CdGeCl₄ in C2/m, No. 12 by rev-vdW-DF2 → G_H 10.22 GPa, modulus of elasticity (Hill average) 26.34 GPa, ν_H 0.289